First-principles data

- pristine Ir(111), surface Ir atom (bonded to 9 Ir, and to C and Co of the adsorbate; level with the adsorbate-free surface's top heavy atom) beside intact adsorbed CoCp(CO)2, surface coverage 0.98 nm⁻²: r²SCAN on r²SCAN+rVV10 geometries (remark: partly dissociated, with a bond stretched by over 18%; at best metastable, as a reacted form is lower) Bader charge of Ir (ground state) -0.04 e, Bader charge of Ir (with the core hole, counting its charge) -0.20 e